Calculated properties

According to r²SCAN, the vanadium antimonide VSb<sub>2</sub> in Fddd has a g(E<sub>F</sub>) of 0.36 per eV per atom. According to r²SCAN, CaIrIn in P-62m has a g(E<sub>F</sub>) of 0.38 per eV per atom. According to r²SCAN+rVV10, β-AuSe has a g(E<sub>F</sub>) of 0.041 per eV per atom. According to r²SCAN, the calcium palladium platinum boride CaPdPt<sub>3</sub>B in P6/mmm has a g(E<sub>F</sub>) of 0.40 per eV per atom. At the r²SCAN level, Ca5MgZn6 in Immm shows a g(E<sub>F</sub>) of 0.60 per eV per atom. According to r²SCAN, intermetallic Ta<sub>5</sub>W<sub>4</sub>Ir in P4/mmm has a g(E<sub>F</sub>) of 0.51 per eV per atom. According to r²SCAN, intermetallic CrMn<sub>2</sub>Rh in P4/mmm has a g(E<sub>F</sub>) of 0.29 per eV per atom. According to r²SCAN, Ca2Pt4Si3Sb in P-4m2 has a g(E<sub>F</sub>) of 0.39 per eV per atom. At the r²SCAN level, the zirconium titanium silicide ZrTi<sub>2</sub>Si in Cmcm shows a g(E<sub>F</sub>) of 0.93 per eV per atom. According to r²SCAN, the lanthanum americium nitride LaAm<sub>3</sub>N<sub>4</sub> in Cmmm has a g(E<sub>F</sub>) of 0.58 per eV per atom. At the r²SCAN level, intermetallic Zr<sub>6</sub>PtIn<sub>2</sub> in P-62m shows a g(E<sub>F</sub>) of 0.87 per eV per atom. According to r²SCAN, the ruthenium copper silicide Ru<sub>5</sub>CuSi<sub>4</sub> in P4/mmm has a g(E<sub>F</sub>) of 0.58 per eV per atom. At the r²SCAN level, the titanium chromium silicide Ti<sub>3</sub>Cr<sub>2</sub>Si<sub>3</sub> in P6<sub>3</sub>/mcm shows a g(E<sub>F</sub>) of 0.58 per eV per atom. At the r²SCAN level, intermetallic FePd<sub>7</sub>Cu<sub>4</sub> in P-3m1 shows a g(E<sub>F</sub>) of 0.46 per eV per atom. According to r²SCAN, the tantalum niobium carbide Ta<sub>3</sub>NbC in C2/m has a g(E<sub>F</sub>) of 0.59 per eV per atom. At the r²SCAN+rVV10 level, the silver tin selenide AgSn<sub>3</sub>Se<sub>4</sub> in Cmmm shows a g(E<sub>F</sub>) of 0.41 per eV per atom.